## Br [I4/mmm]
r2SCAN+D3(BJ) results
D(E) averaged from about 0.2 eV below to about 0.2 eV above EF: 0.419 states/eV per atom
mean Fermi velocity ⟨vF⟩: 13.04 10⁵ m/s
ΔE relative to Cmce: 221.0 meV/atom